| formula | method | remark | nearest-neighbour F_ads–Mo_surf distance [Å] | nearest-neighbour Si_ads–Mo_surf distance [Å] | nearest-neighbour H_ads–Mo_surf distance [Å] | longest F–Si bond in the adsorbed species [Å] | longest Si–H bond in the adsorbed species [Å] |
|---|---|---|---|---|---|---|---|
| SiH2F2 adsorbed on the Mo (110) facet | rev-vdW-DF2 | some starts fell apart, so it may be short-lived | 2.48 | 2.52 | 1.82 | 1.68 | 1.74 |